First-principles data

According to r2SCAN meta-GGA, the 180° domain wall on (10-10) in R3c LiNbO3 (the X wall, at +1% biaxial strain across the polar axis) has a wall width 2ξ of a tanh profile of 2.2 Å.